Calculated properties

B substituting for Si at the metastable form of the coincidence interface of C54 TiSi2(001) with N-terminated TiN(111), substituting for Si 1.1 Å from the interface plane, 1 solute per 1.38 nm², 7:19 surface-cell match, 4.2° rotation, TiN strained -3.1% and -3.6%, a < b < c setting
functional: r²SCAN
remark: not checked against measurements; an idealized interface, with no sites tried inside the TiN; the clean interface may be only metastable
segregation energy from a substitutional site in bulk TiSi2 (negative if bound): -1.29 eV

Co_Ti substitutional defect at the (113) twin boundary in C54-type TiSi$_2$, substituted atom: Ti, distance to boundary plane: 0.5 Å, area per solute: 0.72 nm², axis convention: a < b < c
functional: r²SCAN
remark: not checked against measurements
segregation energy from a substitutional site in bulk TiSi2 (negative if bound): -0.18 eV

W substituting for Si at the coincidence interface of C54 TiSi$_2$(001) with Si-terminated 3C-SiC(111), substituting for Si 3.3 Å from the interface plane, 1 solute per 0.59 nm², 3:7 surface-cell match, 10.7° rotation, SiC strained 1.6% and 1%, a < b < c setting
functional: r²SCAN
remark: not checked against measurements; an idealized interface, with no sites tried inside the SiC
segregation energy from a substitutional site in bulk TiSi2 (negative if bound): -1.04 eV

Co_Ti substitutional defect at the coherent heterointerface of C54 TiSi$_2$(001) and α-quartz SiO$_2$(0001) (O-terminated), substituting on the most open Ti site, one solute atom per 0.59 nm², matched at 1:1 surface cells, rotated by 0.1°, SiO2 strained by -2.9% and -3.4%, with a the shortest axis and c the longest
functional: r²SCAN
remark: not checked against measurements; an idealized interface, with no sites tried inside the SiO2
segregation energy from a substitutional site in bulk TiSi2 (negative if bound): -0.92 eV